| Crystal | Space group | Case | Method | Remark | Workfunction [eV] |
|---|---|---|---|---|---|
| rhombohedral Au2 Mg4 Pd1 | R-3m | (0001)-oriented surface, t_film = 14.6 Å | SOGGA | - | 3.4 |
| α-ZrSi | Pnma | (110) surface, 9.9 Å film | r2SCAN+SOC | - | 4.0 |
| orthorhombic Pt1 Si2 Zr2 | Immm | (100)-oriented surface, t_film = 7.6 Å | hybrid DFT (HSE06) | - | 4.1 |
| Fe2 Ge1 Mn1 | - | (110) surface slab, with a thickness of about 8 Å | DFT (PBEsol) | - | 4.7 |
| K1 Te2 Zr1 | - | (11-20) surface slab, slab thickness of about 8 Å, surface indexed in the ordered cell | DFT (r2SCAN) | - | 3.3 |
| tetragonal Co1 Cu2 Ni3 | P4mm | (110)-oriented surface, t_film = 7.0 Å | DFT (PBEsol) | - | 4.9 |
| double perovskite Sr2CoOsO6 | I4/m | (100)-oriented surface, t_film = 11.0 Å | DFT (r2SCAN) | doubtful | 4.6 |
| tetragonal Au3 Hf2 | P4/nmm | (100)-oriented surface, t_film = 5.3 Å | hybrid DFT (HSE06) | - | 4.0 |
| tetragonal C3 Ti2 V1 | I4/mmm | (100)-oriented surface, t_film = 6.0 Å | DFT (r2SCAN) | - | 3.7 |
| trigonal C1 Cr1 N1 W1 | P3m1 | (11-20)-oriented surface, t_film = 7.0 Å | SCAN+rVV10 | - | 4.8 |
| tetragonal Ir2 P2 Y1 | P4/nmm | (100)-oriented surface, t_film = 4.1 Å | TASK | - | 4.0 |
| Fe2 Pt1 | - | (001) surface slab, with a thickness of about 11 Å | DFT (r2SCAN) | - | 4.6 |
| trigonal Al2 Cu1 Ni2 | P3m1 | (11-20)-oriented surface, t_film = 5.9 Å | hybrid DFT (HSE06) | - | 4.5 |
| tetragonal Ca1 Sc4 Zn5 | P4/mmm | (101)-oriented surface, t_film = 9.9 Å | DFT (r2SCAN) | - | 3.5 |
| rhombohedral Cu1 Ga4 Ni2 Y1 | R-3m | (11-20)-oriented surface, t_film = 8.1 Å | hybrid DFT (HSE06) | - | 4.3 |
| tetragonal Cu1 Pt4 | I4/m | (110)-oriented surface, t_film = 12.9 Å | v2-sregTM | - | 5.3 |